| formula | symmetry | experimental value | method | formation energy [eV/atom] |
|---|---|---|---|---|
| LiNbO3 | No. 57 | LiNbO3 (R3c): formation enthalpy -1338 kJ/mol, or -2.774 eV/atom | DFT-r2SCAN | -2.77 |
| SrGa2UCl8 | P2/m | - | r2SCAN+rVV10 | -1.84 |
| MgPt6Sb | P4/mmm | - | DFT-r2SCAN | -0.44 |
| SrAs2 | No. 74 | - | r2SCAN+rVV10 | -0.83 |